Q: What does DFT-HSE06 give for tetragonal RbInTe2 (I-4m2, #119)?
A: The theoretical least direct gap is 1.59 eV.

Q: What does DFT-HSE06 give for orthorhombic BaLu2ZnO5 (Pmmn, #59)?
A: The theoretical least direct gap is 4.56 eV.

Task: estimate the DFT-HSE06 result for tetragonal RaBa2(O2)3 (I4/mmm, #139).
Answer: theoretical least direct gap 3.86 eV

Q: What does DFT-HSE06 give for monoclinic AlWO4 (C2/m, #12)?
A: The theoretical least direct gap is 2.39 eV.

Task: estimate the DFT-HSE06 result for trigonal IrW2Te4I3 (P312, #149).
Answer: theoretical least direct gap 1.30 eV

Q: What does DFT-HSE06 give for Sr2BeP2 (P21/c)?
A: The theoretical least direct gap is 1.70 eV.

Task: estimate the DFT-HSE06 result for cubic Li4BrCl3 (Pm-3m, #221).
Answer: theoretical least direct gap 7.30 eV

Task: estimate the DFT-HSE06 result for monoclinic RbTlBr3 (P21/c, #14).
Answer: theoretical least direct gap 1.91 eV